First-principles data

Crystal  Symmetry  Functional  High-frequency relative permittivity  Wavenumber of the lowest optical phonon at the Γ point [1/cm]  Highest optical phonon frequency for q → 0 including the nonanalytic term [1/cm]
trigonal Mg2CdO3 (magnesium cadmium oxide)  #164  r²SCAN  3.78  131  647